Computed values

We ran r²SCAN+rVV10 on KTl2BiCl6 in R-3 and found that its magnetic moment per atom is 0.0 μ_B/atom. We ran DFT-r2SCAN on NiP4 in I41/a and found that its volume is 16 Å³/atom.